Computed values

We ran vdW-DF2 on WCo (Pmma) and found that its formation energy is 0.09 eV/atom.
When AuInSn (P4₂/mmc, tetragonal) is calculated with hybrid DFT (HSE06) (remark: doubtful: it includes the strain energy of another functional's geometry), the formation energy is -0.17 eV/atom.
When Ba₂AuCu₂ (R3̄m, rhombohedral) is calculated with DFT (r2SCAN), the formation energy is -0.20 eV/atom.
When wurtzstannite copper cadmium germanium sulfide is calculated with WC (remark: doubtful: it includes the strain energy of another functional's geometry), the formation energy is -0.43 eV/atom.
When K₂NaTa₃O₉ (P3̄m1, trigonal) is calculated with hybrid DFT (HSE06), the formation energy is -2.73 eV/atom.
We ran SevenNet-l3i5 (machine-learned potential) on Na3AgTe (P63/m) and found that its formation energy is -0.53 eV/atom.
We ran DFT-PBEsol on SrSiP₂ (I4̄2d, tetragonal) and found that its formation energy is -0.72 eV/atom.
When MgZn3SeTe2S (Pm) is calculated with WC, the formation energy is -0.58 eV/atom.
We ran DFT (r2SCAN) on Ba₉TeSe₂ (C2/m, monoclinic) and found that its formation energy is -1.04 eV/atom.
When CaRh₃SiGe (P6̄m2, hexagonal) is calculated with r²SCAN+D3(BJ)-ATM+SOC, the formation energy is -0.87 eV/atom.
When ordered Sn₀.₅Ge₀.₅As (I4̄2d, tetragonal) is calculated with DFT-PBEsol, the formation energy is 0.14 eV/atom.
When Ca₂AuB (R3m, rhombohedral) is calculated with DFT (LDA) (remark: doubtful: it includes the strain energy of another functional's geometry), the formation energy is -0.16 eV/atom.
We ran hybrid DFT (HSE06) on Zr2PtPdGa2 (P-6m2) (remark: doubtful: it includes the strain energy of another functional's geometry) and found that its formation energy is -0.95 eV/atom.
When ordered Hf₀.₅Zr₀.₅B₂ (P6/mmm, hexagonal) is calculated with RPA@r²SCAN, the formation energy is -1.05 eV/atom.
We ran SOGGA11 on TaCoGe (P63mc) and found that its formation energy is -0.51 eV/atom.
When TiAu₃In₂ (P4/mmm, tetragonal) is calculated with TM (remark: doubtful: it includes the strain energy of another functional's geometry), the formation energy is -0.24 eV/atom.
We ran DFT (r2SCAN) on GeHfO₄ (Cmmm, orthorhombic) and found that its formation energy is -2.80 eV/atom.
When HfZrTiTe₆ (P3m1, trigonal) is calculated with hybrid DFT (HSE06) (remark: doubtful: it includes the strain energy of another functional's geometry), the formation energy is -0.96 eV/atom.
When RbKO (R3̄m, rhombohedral) is calculated with DFT-PBEsol, the formation energy is -1.03 eV/atom.
When InAl₂BSb₄ (P3m1, trigonal) is calculated with TM, the formation energy is 0.25 eV/atom.
We ran DFT (LDA) on Sr₅Sb₂OTe (P4/mmm, tetragonal) and found that its formation energy is -1.72 eV/atom.
We ran r²SCAN+SOC on Hf₄Ru (I4/m, tetragonal) (remark: doubtful: it includes the strain energy of another functional's geometry) and found that its formation energy is -0.30 eV/atom.
When Ba2HgO2Br2 (C2/m) is calculated with mBEEF, the formation energy is -2.26 eV/atom.
When ordered AgGe₀.₅Si₀.₅Se₂ (Fmm2, orthorhombic) is calculated with DFT-PBEsol, the formation energy is -0.19 eV/atom.
We ran MACE-MPA-0 (machine-learned potential) on ordered Ba₀.₂₅Sr₀.₇₅NiSi (I4mm, tetragonal) and found that its formation energy is -0.47 eV/atom.
When Co₉CuPd₂ (Immm, orthorhombic) is calculated with hybrid DFT (HSE06) (remark: doubtful: the cell isn't fully relaxed), the formation energy is -0.15 eV/atom.
When hexagonal InGaO₃ is calculated with DFT-PBEsol, the formation energy is -1.79 eV/atom.
We ran hybrid DFT (HSE06) on Mo₂RhCu (P4/mmm, tetragonal) (remark: doubtful: it includes the strain energy of another functional's geometry) and found that its formation energy is 0.13 eV/atom.
We ran MACE-MPA-0 (machine-learned potential) on K₂RuZnC₆N₆ (Fm3̄m, cubic) and found that its formation energy is -0.18 eV/atom.
We ran optB88-vdW on ordered Cs₀.₅Rb₀.₅HgBi (P4mm, tetragonal) (remark: doubtful: it includes the strain energy of another functional's geometry) and found that its formation energy is -0.29 eV/atom.
When CaNiSi₂ (P6₃/mmc, hexagonal) is calculated with AM05, the formation energy is -0.63 eV/atom.
When AgCu₂Sn (Ama2, orthorhombic) is calculated with MS-B86bl (remark: doubtful: it includes the strain energy of another functional's geometry), the formation energy is 0.02 eV/atom.